{"compound": "Mg5Pd4In4", "space_group": "I4/m", "method": "DFT-r2SCAN", "average Bader volume of Mg [Å^3]": 6.8, "average Bader volume of Pd [Å^3]": 30.1, "average Bader volume of In [Å^3]": 24.2}
{"compound": "Na9CeSi4S12", "space_group": "C2", "method": "DFT-r2SCAN", "energy above hull (E_hull) [meV/atom]": 0.0, "cohesive energy of the solid [eV/atom]": 3.95, "ρ_calc [g/cm3]": 2.47}
{"compound": "Tl2InTiBr6", "space_group": "P-1", "method": "r2SCAN+U+rVV10", "net spin moment [μ_B/atom]": 0.10}
{"compound": "Na3PdRh3S8", "space_group": "R-3m", "method": "DFT-r2SCAN", "energy above hull (E_hull) [meV/atom]": 11, "cohesive energy of the solid [eV/atom]": 3.96, "ρ_calc [g/cm3]": 4.35}
{"compound": "BaCuZn2", "space_group": "R3m", "method": "DFT-r2SCAN", "E_f [eV/atom]": -0.19}
{"compound": "Sr2RuPdN", "space_group": "P4/mmm", "method": "DFT-r2SCAN", "E_f [eV/atom]": -0.46}
{"compound": "TiTa2Rh5", "space_group": "Pbam", "method": "DFT-r2SCAN", "worst-axis ρ0λ [×10⁻¹⁶ Ω m²]": 24.7}
{"compound": "Zr6Pt2P", "space_group": "P-62m", "method": "DFT-r2SCAN", "reflectance at a wavelength of 450 nm [%]": 48, "reflectance at a wavelength of 550 nm [%]": 54, "reflectance at a wavelength of 633 nm [%]": 61, "reflectance at a wavelength of 650 nm [%]": 62}
{"compound": "Tm4O4(BO3)Cl", "space_group": "P21/c", "method": "DFT-r2SCAN", "ratio of bulk modulus to shear modulus": 2.29, "speed of longitudinal sound waves [km s⁻¹]": 4.92, "shear-wave speed cs [km s⁻¹]": 2.58, "mean acoustic wave velocity [km s⁻¹]": 2.89, "Debye temperature θD [K]": 363, "amorphous limit of the lattice thermal conductivity [W/m·K]": 1.0}
{"compound": "UNiZn", "space_group": "P-62m", "method": "DFT-r2SCAN", "worst-axis ρ0λ [×10⁻¹⁶ Ω m²]": 35.3}
{"compound": "Mn16SiC4", "space_group": "C2/m", "method": "DFT-r2SCAN", "elastic stiffness constant C44 [GPa]": 96.6, "elastic stiffness constant C55 [GPa]": 99.4, "elastic stiffness constant C66 [GPa]": 83.6, "elastic stiffness constant C15 [GPa]": 10.3, "elastic stiffness constant C25 [GPa]": -6.6, "elastic stiffness constant C35 [GPa]": 23.2}
{"compound": "C8H20AlNO", "space_group": "P-1", "method": "r2SCAN+rVV10", "average electron effective mass [mₑ]": 1.20}
{"compound": "Nb6RhZn", "space_group": "I4/mmm", "method": "DFT-r2SCAN", "electron occupation of the 4d subshell per niobium atom": 4.3, "centre of gravity of the occupied Nb 4d states with respect to the Fermi energy [eV]": -2.02, "electron occupation of the 4d subshell per rhodium atom": 8.2, "centre of gravity of the occupied Rh 4d states with respect to the Fermi energy [eV]": -3.14, "electron occupation of the 3d subshell per zinc atom": 9.9, "centre of gravity of the occupied Zn 3d states with respect to the Fermi energy [eV]": -7.38}
{"compound": "BaZnOTe", "space_group": "Cmcm", "method": "r2SCAN+rVV10", "minimum zinc–oxygen bond distance d_min [Å]": 1.99, "minimum zinc–tellurium bond distance d_min [Å]": 2.60, "minimum barium–oxygen bond distance d_min [Å]": 2.92}
{"compound": "La2PdPtGe4", "space_group": "Amm2", "method": "DFT-r2SCAN", "E_f [eV/atom]": -0.95}
{"compound": "YRuSi", "space_group": "Pnma", "method": "DFT-r2SCAN", "electron occupation of the 4d subshell per yttrium atom": 2.1, "centre of gravity of the occupied Y 4d states with respect to the Fermi energy [eV]": -2.35, "electron occupation of the 4d subshell per ruthenium atom": 7.5, "centre of gravity of the occupied Ru 4d states with respect to the Fermi energy [eV]": -2.21, "electron occupation of the 3p subshell per silicon atom": 2.8, "centre of gravity of the occupied Si 3p states with respect to the Fermi energy [eV]": -3.16}